Crystal  Symmetry  Case  Method  Remark  Engineering strain corresponding to the ideal tensile strength [%]
HfO$_{2}$  P2$_{1}$/c  baddeleyite cell with a < b < c and β = 100°, tensile strain along [10$\bar{1}$] under uniaxial-stress conditions  DFT (PBEsol)  not checked against measurements; the functionals may not fail in the same way  11.2
Ge  Fd$\bar{3}$m  tensile loading in the [100] direction, uniaxial stress state  r2SCAN meta-GGA  not checked against measurements  25
GeTe  R3m  polar rhombohedral structure, in tension along [10-10], other stresses relaxed  RPBE  not checked against measurements; the functionals may not fail in the same way; the crystal gives way abruptly  2.5
Ir  Fm-3m  in tension along [210], other stresses relaxed  r2SCAN meta-GGA  not checked against measurements; in r2SCAN an instability sets in before the peak  10